Simulation summary

| compound | symmetry | system | functional | result |
|---|---|---|---|---|
| CaMn2C2 | Fddd | spins alternating (010) planes | PBEsol | net moment 0.00 μB per atom |
| Pd3Pt3NiSn | Amm2 | - | r2SCAN | density of states within about 0.2 eV of the Fermi level 1.188 states/eV per atom |